Calculated properties

Q: What does vdW-DF-cx give for NiRh3Al8 (Pm-3m) (remark: doubtful: it includes the strain energy of another functional's geometry)?
A: The alloy formation enthalpy from the Fm-3m parent compounds RhAl2 and NiAl2 is 6.117 meV/atom.